Simulation summary

Calculations on Ba2LuTaO6 (space group I4/mmm) with HSE06 yield a theoretical bandgap energy of 4.92 eV.